CrTi<sub>5</sub>(PO<sub>4</sub>)<sub>6</sub> [No. 1] by r2SCAN+U => stiffness coefficient c<sub>45</sub> -5.3 GPa, stiffness coefficient c<sub>46</sub> -1.2 GPa, stiffness coefficient c<sub>56</sub> 3.1 GPa
Rb<sub>2</sub>SrPaS<sub>4</sub> (rubidium strontium protactinium sulfide) [No. 10] by hybrid DFT (HSE06) => computed minimum vertical gap between the valence and conduction bands 2.10 eV
Ba<sub>2</sub>Sr<sub>2</sub>BiSbO [No. 107] by r2SCAN+rVV10 => principal EFG component V<sub>zz</sub> at the O site 2.41 ×10²¹ V/m², (V<sub>xx</sub> − V<sub>yy</sub>)/V<sub>zz</sub> at the O site 0.00, O quadrupolar coupling constant C<sub>Q</sub> (absolute value) 1.49 MHz, highest-frequency O NQR line 0.447 MHz
Y<sub>2</sub>ZnS (yttrium zinc sulfide) [No. 63] by DFT (r2SCAN) => principal EFG component V<sub>zz</sub> at the Zn site -4.14 ×10²¹ V/m², (V<sub>xx</sub> − V<sub>yy</sub>)/V<sub>zz</sub> at the Zn site 0.70, Zn quadrupolar coupling constant C<sub>Q</sub> (absolute value) 12.2 MHz, highest-frequency Zn NQR line 3.39 MHz, principal EFG component V<sub>zz</sub> at the S site -2.38 ×10²¹ V/m², (V<sub>xx</sub> − V<sub>yy</sub>)/V<sub>zz</sub> at the S site 0.34
YNiGa intermetallic [No. 189] by DFT (r2SCAN) => formation energy -0.63 eV per atom
TiVZn intermetallic [No. 11] by DFT (r2SCAN) => mean sphere-integrated spin moment per V atom 1.31 μB
WRh<sub>5</sub>Zn<sub>4</sub> intermetallic [No. 123] by DFT (r2SCAN) => nearest-neighbour Rh–Zn distance 2.56 Å, nearest-neighbour W–Rh distance 2.70 Å
Cl6CuHK2 [P2_1/c] by r2SCAN+rVV10 shifted to the HSE06 gap => computed excess of the optical onset over the energy gap 0.13 eV, threshold energy for direct absorption of 10 per micrometer 2.24 eV, linear absorption coefficient (direct transitions, 589 nm) 1.4 per μm, ideal solar cell efficiency for a 0.5 μm thick absorber with direct absorption only 19.9 %
AgScPuS4 [Imma] by DFT (r2SCAN) => computed electronic band gap 0.50 eV
Ti<sub>5</sub>TaIr<sub>6</sub> intermetallic [No. 71] by DFT (r2SCAN) => ⟨q<sub>Bader</sub>⟩(Ti) 1.53 e, ⟨q<sub>Bader</sub>⟩(Ta) 1.09 e, ⟨q<sub>Bader</sub>⟩(Ir) -1.46 e
CaPtAl<sub>4</sub> intermetallic [No. 51] by DFT (r2SCAN) => density of states at the Fermi level 0.21 per eV per atom
K4Ce3AcSe8 [R-3m] by r2SCAN+rVV10 => magnetic polarization J 0.023 T
Ti2RuPt5 [Pbam] by DFT (r2SCAN) => Ru quadrupolar coupling constant C<sub>Q</sub> (absolute value) 43.3 MHz, highest-frequency Ru NQR line 12.9 MHz
Li2AgAsSe4 [I-4] by r2SCAN+rVV10 => nearest-neighbour As–Se distance 2.34 Å, nearest-neighbour Li–Se distance 2.49 Å, nearest-neighbour Ag–Se distance 2.60 Å
MgPt<sub>2</sub>B (magnesium platinum boride) [No. 180] by DFT (r2SCAN) => worst-axis resistivity scaling figure of merit ρ<sub>0</sub> × λ 14.4 ×10⁻¹⁶ Ω m²
CsRbNaBi intermetallic [No. 186] by r2SCAN+rVV10 => principal EFG component V<sub>zz</sub> at the Bi site -4.74 ×10²¹ V/m², (V<sub>xx</sub> − V<sub>yy</sub>)/V<sub>zz</sub> at the Bi site 0.00, Bi quadrupolar coupling constant C<sub>Q</sub> (absolute value) 48.4 MHz, highest-frequency Bi NQR line 8.06 MHz
Ba<sub>2</sub>PdH<sub>2</sub>S<sub>10</sub>O<sub>34</sub> [No. 2] by DFT (r2SCAN) => S 3p orbital occupancy per atom 1.2, S 3p-band center vs. VBM (occupied states) -6.88 eV, O 2p orbital occupancy per atom 4.7, O 2p-band center vs. VBM (occupied states) -3.88 eV
AgAl5S8 [F-43m] by r2SCAN shifted to the HSE06 gap => linear absorption coefficient (direct transitions, 589 nm) 0.00 per μm, ideal solar cell efficiency for a 0.5 μm thick absorber with direct absorption only 9.8 %
Zr<sub>4</sub>FeCoP<sub>2</sub> (zirconium iron cobalt phosphide) [No. 6] by DFT (r2SCAN) => net magnetic moment μ 0.00 μB per atom
Y6BS5 [C2/m] by DFT (r2SCAN) => real part of the dielectric function at 633 nm -0.34, optical dielectric constant (imaginary part, 633 nm) 5.6
Cs<sub>3</sub>Ce<sub>2</sub>ZrS<sub>6</sub> (cesium cerium zirconium sulfide) [No. 12] by r2SCAN+rVV10 => S 3p orbital occupancy per atom 4.8, E<sub>F</sub>-referenced center of mass of the occupied S 3p partial DOS -3.97 eV
YAg<sub>2</sub>Zn<sub>9</sub> intermetallic [No. 166] by DFT (r2SCAN) => ⟨q<sub>Bader</sub>⟩(Y) 1.63 e, ⟨q<sub>Bader</sub>⟩(Ag) -0.18 e, ⟨q<sub>Bader</sub>⟩(Zn) -0.14 e
CsRb<sub>2</sub>OCl [No. 38] by r2SCAN+rVV10 shifted to the HSE06 gap => computed excess of the optical onset over the energy gap 0.28 eV, threshold energy for direct absorption of 10 per micrometer 4.63 eV, linear absorption coefficient (direct transitions, 589 nm) 1.1 per μm, ideal solar cell efficiency for a 0.5 μm thick absorber with direct absorption only 18.1 %
Sr<sub>2</sub>RuO<sub>5</sub> (strontium ruthenium oxide) [No. 62] by r2SCAN shifted to the HSE06 gap => refractive index along the a axis at 589 nm 1.57, refractive index n<sub>b</sub> at 589 nm 2.55, refractive index n<sub>c</sub> at 589 nm 1.46
RbKV<sub>2</sub>Cl<sub>8</sub> (rubidium potassium vanadium chloride) [No. 148] by r2SCAN+U+rVV10 => local magnetic moment on V 1.66 μB
PdSnSe [P213] by DFT (r2SCAN) => nearest-neighbour Pd–Se distance 2.60 Å, nearest-neighbour Pd–Sn distance 2.66 Å
PbGeS<sub>3</sub> [No. 14] by r2SCAN+rVV10 => nearest-neighbour Ge–S distance 2.19 Å, nearest-neighbour Pb–S distance 2.77 Å
Na<sub>4</sub>Ga<sub>3</sub>Ge<sub>3</sub>O<sub>12</sub>Cl sodalite by DFT (r2SCAN) => cell volume per atom 16.5 A^3/atom
Sc<sub>2</sub>Ru<sub>3</sub>Ga<sub>2</sub> intermetallic [No. 12] by DFT (r2SCAN) => shortest Ga–Ga bond length 2.46 Å, nearest-neighbour Ru–Ga distance 2.49 Å, shortest Ru–Ru bond length 2.50 Å, nearest-neighbour Sc–Ru distance 2.74 Å
LiZnI<sub>3</sub> (lithium zinc iodide) [No. 2] by r2SCAN + spin-orbit coupling => valence-band spin splitting 0.00 meV, spin-splitting parameter α of the valence band 0.00 eV Å, spin splitting of the conduction band 0.00 meV, linear spin-splitting coefficient of the conduction band 0.00 eV Å
Sc<sub>4</sub>IrGa<sub>12</sub> intermetallic [No. 229] by DFT (r2SCAN) => stiffness coefficient c<sub>11</sub> 182 GPa, stiffness coefficient c<sub>12</sub> 57.4 GPa, stiffness coefficient c<sub>44</sub> 52.0 GPa
La2Ge5 [Cmmm] by DFT (r2SCAN) => CIE L* 78, a* 1, CIE 1976 b* coordinate 1, CIE 1976 a,b chroma 1